First-principles data

We ran HSE06 on an As dangling bond (backed by two Ga and one Al) with S in place of the As near the interface of Al2O3 on As-terminated GaAs(001) (1.0 Å from interface 2 on the GaAs side, bottom As-terminated GaAs(001) surface in contact with Al2O3) (remark: one site in one model; not checked against measurements) and found that its passivation reaction energy (negative if exothermic) exchanging atoms with orthorhombic S8 and grey As (Fermi level at mid-gap of GaAs) is -0.70 eV.